Calculated properties

r²SCAN with semicore states gives an O atom (bonded to 3 In at 2.09 to 2.14 Å) in amorphous InGaZnO4 with a low mass density of 5.24 g cm⁻³ (non-defective cell, melt-quench realization 5) (remark: such values missed their lab check; a learned potential made the glass) a quadrupole coupling C_Q of ¹⁷O of 6.32 MHz.
PBEsol ΔSCF on r²SCAN geometries gives a Zn–Zn defect pair (Zn(Si)–Zn(Si)) in elemental silicon (Si) (charge -2, atom: Zn with 3 Si at 2.33 Å and 1 Zn at 2.88 Å, part of the defect) (remark: such values missed their lab check, which had only other elements; one k-point can split like atoms by about 0.3 eV) a core-level Zn 2p binding-energy shift (relative to Zn on Si's site at charge -2) of 0.53 eV.
r²SCAN predicts that Ti/C co-doped Al0.67Sc0.33N (4.17% Ti on metal sites, 4.17% C on anion sites) constrained to the flat-layered hexagonal geometry (zero stress, one Al30Sc16Ti2C2N46 special quasirandom structure (SQS)) (remark: the same calculation in HSE06 missed its lab check) has a calculated band gap (counting any defect levels) of 1.45 eV.
HISS gives N_O in amorphous In-Zn oxide (In:Zn = 1:1) (for E_F at the conduction band minimum and ½N2 and ½O2 reservoirs, at the oxygen site formerly bound to zinc at 1.86 and 1.88 Å and indium at 2.07 Å) (remark: a learned potential made the glass; not checked against measurements, and a related check on crystals missed; one site in one model) a formation energy (charge +1) of 5.87 eV and a formation energy (charge -1) of 4.04 eV.
PBE0-D3(BJ) gives the gas-phase reaction Si(CF3)(OMe)3 → Si(CF3)(OMe)2 + OMe (remark: not checked against measurements) a bond dissociation enthalpy at 298 K of 481.7 kJ/mol and a reaction entropy at 298 K and 1 bar of 191 J/(mol K).
scalar-relativistic r²SCAN gives a neutral Zn atom interacting with a neutral Ru atom in vacuum (lowest state found, E(AB) − E(A) − E(B)) (remark: not checked against measurements) an interaction energy (1.3 Å apart) of 34.25 eV, an interaction energy (1.4 Å apart) of 22.18 eV, an interaction energy (1.5 Å apart) of 13.82 eV, an interaction energy (1.6 Å apart) of 8.397 eV, an interaction energy (1.8 Å apart) of 2.664 eV and an interaction energy (2 Å apart) of 0.418 eV.
r²SCAN predicts that an Al dopant on a Nb site (Al(Nb)) in hexagonal niobium(III) nitride (NbN) (space group P-6m2, no. 187) (remark: not checked against measurements) has a solution energy (against bulk Al and bulk Nb) of 2.76 eV.
detailed balance with unit sticking on r²SCAN+rVV10//rev-vdW-DF2 gives SiF2 adsorbed on the Si-terminated NiSi2(111) surface (remark: the same calculation in rev-vdW-DF2 missed its lab check on binding energies) a log10 of the desorption rate constant in s⁻¹ (200 °C) of -1.2, a log10 of the desorption rate constant in s⁻¹ (300 °C) of 1.9 and a log10 of the desorption rate constant in s⁻¹ (400 °C) of 4.0.
r²SCAN+rVV10 on rescaled r²SCAN geometries gives F trapped at a vacancy in hexagonal elemental ruthenium (Ru) (space group P6_3/mmc, no. 194) (remark: not checked against measurements) a log10 of the vacancies per host atom needed to trap half of the F (100 °C) of -60.4, a log10 of the vacancies per host atom needed to trap half of the F (400 °C) of -33.9 and a log10 of the vacancies per host atom needed to trap half of the F (800 °C) of -21.6.
PBE0-D3(BJ) gives the gas-phase reaction ReBr5 → ReBr4 + Br (remark: a ground state's spin is unsure) a bond dissociation enthalpy at 298 K of 201.0 kJ/mol and a reaction entropy at 298 K and 1 bar of 147 J/(mol K).
r²SCAN+rVV10 gives Mo(NtBu)2(NMe2)2 adsorbed on α-cristobalite SiO2(101) with 4.9 single silanols per nm² (molecularly adsorbed at 0.61 per nm²) a shortest hydrogen bond (O-H···N, from the surface's H to the acceptor) of 1.75 Å, a largest change in Mo-N bond length on adsorption of 0.021 Å and a largest change in C-N bond length on adsorption of 0.019 Å.
HSE06-D3//r²SCAN+rVV10 predicts that SiH3(NiPr2) adsorbed on germanium (100)-(2×1) terminated with one H per dimer atom (molecularly adsorbed at 0.78 per nm²) (remark: not checked against measurements) has an adsorption energy (negative if bound) of -0.62 eV.
PBE0-D3(BJ)//ωB97X-D3(BJ) gives the gas-phase ion-pair formation e⁻ + CF3NO → CF2NO⁺ (much stretched) + F⁻ + e⁻ (parent molecule: trifluoronitrosomethane) (remark: not checked against measurements; a ground state's spin is unsure; DFT may falsely share the charge between the ion's pieces) a thermochemical threshold energy at 0 K of 10.68 eV.
r²SCAN+rVV10 predicts that RuCp2 adsorbed on GaN(0001), with NH2 on three in four of the top Ga atoms and NH3 on the rest (coverage 0.95 per nm², intact) (remark: the slab has an unscreened polarization field) has a shortest nonbonded distance from adsorbate H to surface N of 2.60 Å.
a collision-limit estimate on ωB97M-V//PBE0-D3(BJ) gives the gas-phase reaction AsCl2(SH) → AsCl2 + SH (remark: not checked against measurements) a log10 of an upper bound on the high-pressure rate constant in s⁻¹ (200 °C) of -9.3, a log10 of an upper bound on the high-pressure rate constant in s⁻¹ (300 °C) of -4.7 and a log10 of an upper bound on the high-pressure rate constant in s⁻¹ (400 °C) of -1.5.
r²SCAN-D4//PBE0-D3(BJ) gives the gas-phase reaction [SrI2]2 → 2 SrI2 (remark: not checked against measurements) a dissociation enthalpy at 298 K of 206.6 kJ/mol.